DFT results

| formula | case | theory | remark | thermodynamically stable charge state with E_F at the 4H-SiC valence band maximum [e] | equilibrium defect charge with E_F aligned to the bottom of the conduction band of 4H-SiC [e] |
|---|---|---|---|---|---|
| substitutional B at the Si site near the interface between SiO2 and the polar faces of 4H-SiC | 3.7 Å into the 4H-SiC from interface 1, the Si face, (0001), of 4H-SiC against SiO2 | TASK | one site in one model; shallow levels aren't counted | 0.00 | -1 |